Computed values

Sc3YGaN5 (R3m) by PET-MAD-S 1.6 (machine-learned potential) → lowest zone-center optical phonon frequency (negative if imaginary) 84.69 1/cm
CoNi4Si10 (I4/mmm) by SevenNet-l3i5 (machine-learned potential) → lowest zone-center optical phonon frequency (negative if imaginary) 62.45 1/cm
wurtzite InN (P63mc), -1.2% (11-20) biaxial strain by GFN1-xTB (tight binding) → lowest zone-center optical phonon frequency (negative if imaginary) 66.77 1/cm
Co3Fe (C2/m) by PET-OMat-S (machine-learned potential) → lowest zone-center optical phonon frequency (negative if imaginary) 125.5 1/cm
BiSbSe3 (R3m) by PBEsol+D3 → lowest zone-center optical phonon frequency (negative if imaginary) 54.27 1/cm
Ba4HfSn3O12 (Im-3m) by SevenNet-0 (machine-learned potential) → lowest zone-center optical phonon frequency (negative if imaginary) 79.57 1/cm
Ba3P (P63/mcm), 2 GPa by DFT-r2SCAN → lowest zone-center optical phonon frequency (negative if imaginary) 34.02 1/cm
Ba2AlTaO6 (P4/mmm) by MACE-MPA-0 (machine-learned potential) → lowest zone-center optical phonon frequency (negative if imaginary) 56.82 1/cm
PbMgSeTe (R3m) by DFT (LDA) → lowest zone-center optical phonon frequency (negative if imaginary) 36.13 1/cm
ordered Sn0.5Si0.5O2 (C2221) by DFT-PBE → lowest zone-center optical phonon frequency (negative if imaginary) 55.06 1/cm, average high-frequency dielectric constant 2.716, polarization-averaged long-wavelength refractive index 1.648
Ca2ZnO2Cl2 (I4/mmm), 10 GPa by PBEsol+D3 → lowest zone-center optical phonon frequency (negative if imaginary) 128.0 1/cm
fluorite-type CoSi2 (Fm-3m), -3% uniaxial strain along [111], other dimensions held by PET-MAD-S 1.6 (machine-learned potential) → lowest zone-center optical phonon frequency (negative if imaginary) 319.1 1/cm
Bi2GaTlO6 (P-6m2) by SevenNet-0+D3(BJ) (machine-learned potential) → lowest zone-center optical phonon frequency (negative if imaginary) 25.19 1/cm
InGa2P3 (I-4m2), uniaxial [100] strain of -2.4% by DFT-r2SCAN → lowest zone-center optical phonon frequency (negative if imaginary) 75.87 1/cm, average high-frequency dielectric constant 9.479, polarization-averaged long-wavelength refractive index 3.079
AlInN2 (R-3m) by DFT-PBE → lowest zone-center optical phonon frequency (negative if imaginary) 176.4 1/cm
LaAgO2 (R-3m), uniaxial [0001] strain of -2% by DFT-PBEsol → lowest zone-center optical phonon frequency (negative if imaginary) 86.98 1/cm
ZrMoO5 (Pm) by MACE-MPA-0 (machine-learned potential) → lowest zone-center optical phonon frequency (negative if imaginary) -228.7 1/cm
AlBNSb (R3m) by PET-OMAD-S (machine-learned potential) → lowest zone-center optical phonon frequency (negative if imaginary) 117.9 1/cm
α-GeTe (R3m), -0.8% biaxial strain in the (0001) plane by DFT-PBEsol → lowest zone-center optical phonon frequency (negative if imaginary) 83.80 1/cm
ordered W0.5Mo0.5S0.75Se1.25 (P3m1), 4 GPa by PBE+D3(BJ) → lowest zone-center optical phonon frequency (negative if imaginary) 26.11 1/cm, average high-frequency dielectric constant 14.26
MgSnN2 (R3m), 5 GPa by DFT-PBE → lowest zone-center optical phonon frequency (negative if imaginary) 117.0 1/cm
ordered Cd0.5Zn0.5O (P-4m2), strained +3% in shear between [110] and [001] by DFT (LDA) → lowest zone-center optical phonon frequency (negative if imaginary) 96.10 1/cm
hexagonal Y2O3 (P-3m1), 10 GPa by DFT-PBE → lowest zone-center optical phonon frequency (negative if imaginary) 147.6 1/cm, average high-frequency dielectric constant 4.470; vs experimental value: Y2O3 (Ia-3) at ambient pressure: electronic permittivity = 3.72 (square of refractive index)
2H-CrSe2, (0001) plane strained biaxially by +2%, remaining dimensions unchanged by rev-vdW-DF2 → lowest zone-center optical phonon frequency (negative if imaginary) 18.15 1/cm